Simulation summary

InGaS2 (space group P-6m2) by HSE06@PBE → theoretical band gap 1.75 eV
SnSiO$_4$ (space group Cmmm), strained +6.75% in shear between [001] and [010] by GW (G0W0 from PBE) → theoretical band gap 4.25 eV
Ag$_3$In (space group P$\bar{3}$m1), ε$_{biax}$ = +2.4% in the (0001) plane, all other strains zero by LAK → theoretical band gap 0.00 eV
B$_2$AlSb$_3$ (space group I$\bar{4}$m2) by HSE06@PBE → theoretical band gap 0.82 eV
Cu$_2$InGaSe$_4$ (space group I$\bar{4}$), -0.75% biaxial strain parallel to (110) by GGA-PBE → theoretical band gap 0.00 eV
rock-salt InSb (space group Fm-3m) by HSE → theoretical band gap 0.00 eV [experiment: InSb (F-43m): band gap = 0.17 eV (298 K)]
Sc$_4$IrCuAl$_2$ (space group R$\bar{3}$m), -0.5% biaxial strain parallel to (0001) by GGA-PBEsol → theoretical band gap 0.00 eV
GeSn$_5$O$_6$ (space group Cm) by HSE06@PBE → theoretical band gap 1.13 eV